Calculated properties

According to MACE-MPA-0 (machine-learned potential), calcium yttrium tin oxide (CaY<sub>2</sub>SnO<sub>6</sub>) (R3, rhombohedral) has a second-order elastic constant C<sub>44</sub> of 58.66 GPa, an isotropic Poisson ratio (VRH) of 0.303, a longitudinal sound velocity v<sub>l</sub> (polycrystalline) of 6.326 km/s, a polycrystalline shear wave velocity of 3.365 km/s and a θ<sub>D</sub> from elastic constants of 460.5 K.
According to HSE06, zirconium platinum aluminum antimonide (Zr<sub>2</sub>Pt<sub>2</sub>AlSb) (I-42d, tetragonal) (cell parameters taken from Zr<sub>2</sub>Ni<sub>2</sub>AlSb) has a computed band gap E<sub>g</sub> of 1.66 eV.